Computed values

At the r²SCAN on r²SCAN+rVV10 geometries level, intact adsorbed BF3 on clean (-111) face of HfO2 in the monoclinic phase (coverage 0.76 per nm²) shows an adsorbate-induced vacuum level shift relative to the adsorbate-free surface of 0.55 eV.

At the r²SCAN on r²SCAN+rVV10 geometries level, intact adsorbed PH3 on hydroxylated wurtzite ZnO(0001), with 5.6 bridging OH per nm² (coverage 0.92 per nm²) (remark: the slab has an unscreened polarization field; a bond of the surface opens) shows an adsorbate-induced vacuum level shift relative to the adsorbate-free surface of -0.10 eV.